{"formula": "Ca4O11Ti4", "sg": "#6", "xc": "r2SCAN+U", "effective mass of electrons [m0]": 1.50}